clean rutile GeO2(110) surface, etch step *OH + *OH → *O + H2O(g) (H2O forming from OH and a neighbouring OH; once the site has reacted with 2 HCl), computational cell spanning 1.07 nm² in the surface plane; HSE06-D3(BJ)//r²SCAN+rVV10 (remark: sensitive to the slab's thickness); calculated gap of the thin slab with its surface states (at the transition state) 3.22 eV; calculated gap of the thin slab with its surface states (after the step, with any gaseous product gone) 3.22 eV; highest occupied level of the slab (after the step, with any gaseous product gone, relative to vacuum) -9.13 eV; lowest unoccupied level of the slab (after the step, with any gaseous product gone, relative to vacuum) -5.91 eV
heavily beryllium-doped 3C-SiC (F-43m, doping concentration 3.0×10²¹ cm⁻³, 6.25% Si-site substitution), periodically repeated neutral impurity with -43m point symmetry, at the pure host's r2SCAN lattice constants, SOC not included; HSE06 on r²SCAN geometries (remark: not checked against measurements); calculated band gap of the undoped host 2.223 eV
reaction of the SiCN model cluster Si(CH3)(NH2)2-NHSiH3 with two molecules of HF in water that breaks the Si–N bond, 3 additional explicit water molecules, 1 M preassociated etchant, associative pathway; LC-ωPBE-D3(BJ)/SMD//B3LYP-D4 (remark: this method missed its lab check; probably overstates the barrier, as another protonated group would leave first; ωB97M-V's Si-N barriers are far below those from measured etch rates); Gibbs energy barrier at 25 °C (largest rise from the reactants or any minimum reached first) 47.1 kJ/mol; log10 of the Eyring rate per bond in s⁻¹ (25 °C, 1 mol/L of preassociated etchant) 4.5
bixbyite In2O3, beryllium substitutional on indium (Be_In), In site (C2), +3 charge, off-site Be relaxation, phonon–carrier scattering neglected, defect density 1e20 cm⁻³, 300 K, RTA; PBEsol (partly with r²SCAN force constants) + T-matrix and Boltzmann transport (remark: the same calculation in r2SCAN missed its lab check on dopants that give free carriers; the defect's scattering is probably a little low); phonon frequency (below which 50% of the heat is carried) 1.2 THz; phonon mean free path (below which 50% of the heat is carried) 180 nm
surface decomposition of SiBrCl2* to SiBrCl* + Cl* on the Si termination of Mo5Si3(110); RPBE//rev-vdW-DF2; activation barrier from the adsorbed reactant 0.19 eV
α-GaN, tin–manganese defect pair (Sn_Ga–Mn_Ga), charge 0, spin 5/2, about C1 symmetry, nucleus: Ga with 4 N at 1.90 to 1.96 Å, 3.14 Å from the atom with the most spin; HSE06; quadrupole coupling eQVzz/h of ⁶⁹Ga -11.9 MHz; field-gradient asymmetry η 0.29; net spin on the atom (in its Voronoi cell) 0.010 electrons; net s spin on the atom (in its PAW sphere) 0.002 electrons; net p spin on the atom (in its PAW sphere) 0.003 electrons; net d spin on the atom (in its PAW sphere) 0.003 electrons
β-Si3N4(0001) with 6.0 NH2 and 6.0 NH per nm², etch step (*N)2(*NH)Hf(NH2) + HF(g) → (*N)2(*NH)HfF + NH3(g) (HF replacing NH2; Hf in place of the reacting Si atom; the site also has a dative bond to *NH), 1.50 nm² cell; HSE06-D3(BJ)//r²SCAN+rVV10 (remark: not checked against measurements); reaction energy (from the separated reactants to the separated products) -1.30 eV; reaction energy (from the separated reactants to the adsorbed products, before desorption) -1.77 eV; desorption energy of the gaseous product 0.47 eV
initially clean Ru(0001) with 1.3 O atoms added per nm², recoil ejection of Ru from the surface, θ = 0° kick along the outward normal to Ru, 9.393 eV, anchored by 9 Ru-Ru and 1 Ru-O bonds, 1.09 Å below the highest atom, 0.76 nm² cell, 0 K, single trajectory; r²SCAN molecular dynamics; gain in potential energy (at 13.97 fs) 1.31 eV; gain in potential energy (at 25.96 fs) 2.20 eV; gain in potential energy (at 41.66 fs) 3.69 eV; gain in potential energy (at 59.2 fs) 5.13 eV; gain in potential energy (at 77.2 fs) 6.25 eV; gain in potential energy (at 101.2 fs) 7.18 eV
HCHO* decomposition to CH2* and O* on the (111) face of rhodium carrying 1.9 acetylacetonate groups per square nanometer, 1.57 nm² cell, acac: acetylacetonate; rev-vdW-DF2 (remark: not checked against measurements); reaction energy (each species adsorbed separately) -0.17 eV
beta-Ga2O3, chlorine–beryllium defect pair (Cl_O–Be_Ga), charge +2, on the O site with 3 Ga at 1.84 to 1.94 Å and the Ga site with 4 O at 1.84 to 1.87 Å, atom: Be with 3 O at 1.57 to 1.62 Å and 1 Cl at 2.31 Å, part of the defect; r²SCAN ΔSCF (remark: such values missed their lab check, which had only other elements; the ground state's spin is unsure; functionals differ on Be's initial-state shifts); initial-state part of the Be 1s shift (relative to Be on Ga's site at charge -1) 1.19 eV; final-state (screening) part of the Be 1s shift (relative to Be on Ga's site at charge -1) 0.07 eV
product complex of the vapor-phase ligand redistribution InF3 + TiCl4 → InClF2 + TiCl3F, 2S+1 = 1; ωB97M-V//ωB97X-D3(BJ) (remark: not checked against measurements); enthalpy at 298 K relative to the separated reactants -217.5 kJ/mol
gaseous BMeI, name: iodo(methyl)boron; binary-encounter-Bethe (BEB) theory on G0W0 levels//ωB97X-D3(BJ) (remark: not checked against measurements); electron energy at the peak of the ionization cross section 60 eV
an interstitial O2 molecule in amorphous In-Ga oxide (In:Ga = 3:1), mean over sites beside voids, Fermi level at the conduction band minimum, against O2 gas; HSE06 (remark: a learned potential made the glass; not checked against measurements, and a related check on crystals missed; without dispersion); formation energy (charge 0) 1.51 eV; formation energy (charge -1) 0.94 eV; formation energy (charge -2) 0.80 eV
aqueous-phase rupture of the Sn–O linkage by HCl in a tin-oxo photoresist modeled as the cluster Sn(OH)3-OSn(OH)2CH3, reactants plus 3 explicit H2O, preformed etchant complex conc. 1 M, incoming group attaches to the metal first; ωB97M-V/SMD//B3LYP-D4 (remark: this method missed its lab check; the change with temperature is unreliable; the metal has fewer neighbors than in many solids, so may react far more easily than its film; the metal may hold too few waters; ωB97M-V's barriers on metals are below measured ones; forms with a further bridge, which can be much lower, were left out); Gibbs energy barrier at 80 °C (largest rise from the reactants or any minimum reached first) 37.2 kJ/mol; log10 of the Eyring rate per bond in s⁻¹ (80 °C, 1 mol/L of preassociated etchant) 7.4
amorphous In-Ga-Zn-O (In:Ga:Zn = 3:1:1), In atom (bonded to 4 O; to 5 O without the defect; 2.55 Å from the defect) at an O vacancy (charge 0; the missing O was bonded to 2 In and 2 Zn; nearest metals Zn at 1.6 Å, Zn at 1.8 Å, In at 1.8 Å, In at 2.5 Å and Zn at 3.7 Å); r²SCAN (remark: not checked against measurements; a learned potential made the glass; with the core hole its sign may differ); initial-state In 1s binding-energy shift (relative to its element's mean in the defect-free film) 0.16 eV; initial-state In 1s binding-energy shift (relative to the same atom without the defect) 0.25 eV
gaseous BiF5, name: bismuth pentafluoride; binary-encounter-Bethe (BEB) theory on G0W0 levels//ωB97X-D3(BJ) (remark: not checked against measurements); total electron-impact ionization cross section at 500 eV 5.56 Å²; total electron-impact ionization cross section at 1000 eV 3.54 Å²
a single Mn adatom on Mo(110) under 3% of biaxial compression; transition-state theory on r²SCAN+rVV10 (remark: not checked against measurements); rate per path of hopping in the easiest direction (25 °C) 8.5e+07 s⁻¹; rate per path of hopping in the easiest direction (100 °C) 6.6e+08 s⁻¹; rate per path of hopping in the easiest direction (250 °C) 6.7e+09 s⁻¹; rate per path of hopping in the easiest direction (400 °C) 2.4e+10 s⁻¹
hydroxylated monoclinic ZrO2(-111), with 4.5 bridging OH per nm², N atom (bonded to N and C) of intact adsorbed benzotriazole, coverage 0.75 per nm²; HSE06 ΔSCF on r²SCAN+rVV10 geometries (remark: not checked against measurements; at best metastable, as a reacted form is lower; a bond of the surface opens); core-level N 1s binding-energy shift (relative to N bonded to N and C in gaseous benzotriazole) -0.75 eV
polar orthorhombic (Pca21) ZrO2 with Sc on 6.25% of the cation sites, compensating vacancies on 1.56% of the O sites and uncompensated vacancies on 3.12% of the O sites, stress-free, one quasi-random Zr30Sc2O61 cell, uniform polarization reversal through the tetragonal structure; LDA (remark: the same calculation in r2SCAN+rVV10 missed its lab check; probably an upper bound; real films switch at far lower fields); intrinsic coercive field from the path's steepest slope (forward) 10.1 MV/cm; intrinsic coercive field from the path's steepest slope (backward) 8.5 MV/cm
pristine NiAl(110), ordered monolayer of the thiol C11H24S (R-SH → RS* + ½ H2, R = undecyl); rev-vdW-DF2 (remark: this kind of calculation missed its lab check); packing density with the lowest energy per molecule (out of 3.46 and 4.33) 3.46 molecules/nm²
aqueous deprotonation with ligand loss [Pb(C2H7O7P2)(H2O)4]⁺ → [Pb(C2H6O7P2)(H2O)3] + H2O + H⁺, ligand, in any protonation state: 1-hydroxyethane-1,1-diphosphonate; ωB97M-V/SMD//B3LYP-D4 with 12 explicit outer waters (remark: this method missed its lab check; the method's mean absolute error on like measurements is 1.6 log units); pKa at 25 °C 1.5; standard Gibbs energy of reaction at 25 °C 8.6 kJ/mol
amorphous In-Ga oxide (In:Ga = 1:1), 36 Ga atoms, defect-free, quenched sample 5; HSE06 on r²SCAN geometries (remark: such values missed their lab check; a learned potential made the glass); mean size of the quadrupole coupling C_Q of ⁷¹Ga (over all) 16.8 MHz; mean size of the quadrupole coupling C_Q of ⁷¹Ga (over the 23 bonded to 4 O) 18.1 MHz; mean size of the quadrupole coupling C_Q of ⁷¹Ga (over the 11 bonded to 5 O) 15.1 MHz
hexagonal InN, silicon substitutional on indium (Si_In), defects of charge +1, no scattering by free electrons or holes, mean over crystal directions; r²SCAN + T-matrix and Boltzmann transport (remark: this method missed its lab check on dopants that give free carriers; the defect's scattering is probably a little low); threshold defect concentration (lowering the lattice thermal conductivity at 300 K by 10%) 5.8e+18 cm⁻³; threshold defect concentration (lowering the lattice thermal conductivity at 300 K by 50%) 1.1e+20 cm⁻³
bare RuO2(110), etch step *OH + *OH → *O + H2O(g) (H2O forming from OH and a neighbouring OH; once the site has reacted with 2 HCl), 1.18 nm² cell; rev-vdW-DF2//r²SCAN+rVV10 (remark: not checked against measurements; its electronic state is in doubt; r2SCAN+rVV10's magnetism here may be an artefact; the initial surface may have a lower form); reaction energy (to the separated products) 2.79 eV; reaction energy (to the adsorbed products, before desorption) 0.89 eV
clean Co(0001), surface Co atom (bonded to 9 Co, and to Si of the adsorbate; level with the adsorbate-free surface's top heavy atom; one of 3 alike) beside the adsorbed product of the step SiHMe3 → SiMe3* + H*, adsorbate coverage of 1.19 per nm²; PBEsol ΔSCF on r²SCAN+rVV10 geometries (remark: its lab check passed, but had no case like this; the product may have lower forms; about the mean of a spin-split line); core-level Co 2p3/2 binding-energy shift (relative to the substrate's own line) -0.13 eV
one Ni atom adsorbed on the Cu(111) slab with an applied equibiaxial tensile strain of 3%; r²SCAN+rVV10; distance to the nearest Cu atom (at the easiest hop's saddle) 2.28 Å; height above the clean surface's outermost atom (at the easiest hop's saddle) 1.73 Å; Bader charge (at the easiest hop's saddle) 0.07 e; magnitude of its Hirshfeld spin moment (at the easiest hop's saddle) 1.06 μB
bare Pt(111), reaction MoF6 → MoF5* + F* (dissociative adsorption), 1.07 nm² cell; r²SCAN+rVV10 (remark: its electronic state is in doubt); zero-point correction to the reaction energy (from the separated reactants to the product) -0.02 eV
surface reaction AlH(CH3)2_ad → Al(CH3)2_ad + H_ad on Al-terminated RuAl(100) in the presence of 5.6 coadsorbed Cl per nm², 1.07 nm² of surface per periodic cell; optB88-vdW//rev-vdW-DF2 (remark: the same calculation in rev-vdW-DF2 missed its lab check on clean surfaces' barriers; the barrier may be too high, as the path starts above the reactants' lowest state; the search may have missed a lower arrangement of the layer); activation barrier from the adsorbed reactant 0.85 eV; reverse activation barrier from the separately adsorbed products 0.86 eV; energy of the transition state relative to the gas-phase reactant -1.43 eV; energy of the transition state less that on the clean surface, both relative to the gas -0.50 eV
4H-SiC, vacancy–aluminum defect pair (v_C–Al_Si), at the h site of C and the k site of Si, spin moment 1 μB in charge state 0 and 0 μB in charge state -1; HISS (remark: the spin is unsure; such values missed their lab check); emission width at 0 K (hole capture at charge -1) 0.44 eV
Ni2Si (space group Pnma, no. 62), nickel self-interstitial (Ni_i); r²SCAN (remark: not checked against measurements); migration volume (along b) 0.6 Å³; Vineyard attempt frequency (along b) 3.8 THz
clean InAs(111)B(2×2) slab, reaction In(CH3)3(g) → In(CH3)2* + CH3* (dissociative adsorption) at two atoms of one trimer (bare As and bare As), cell cross-section 1.92 nm² parallel to the surface; rev-vdW-DF2//r²SCAN+rVV10 (remark: not checked against measurements); adsorption energy before reaction (negative if bound) -0.56 eV; reaction energy (from the separated reactants to the product, at the best site found) -1.06 eV
amorphous Ga-Zn oxide (Ga:Zn = 5:1), O atom (bonded to 2 Ga and 1 Zn; to 3 Ga and 1 Zn without the defect; 3.19 Å from the defect) at an O vacancy holding one H (charge -1; as H on metal; the missing O was bonded to 3 Ga; nearest metals Ga at 1.9 Å, Ga at 2.0 Å, Ga at 2.5 Å, Ga at 2.9 Å and Zn at 3.0 Å); HSE06 on r²SCAN geometries (remark: such values missed their lab check; a learned potential made the glass; metals trap two of the electrons; includes a lasting rearrangement of the glass); quadrupole coupling C_Q of ¹⁷O 4.47 MHz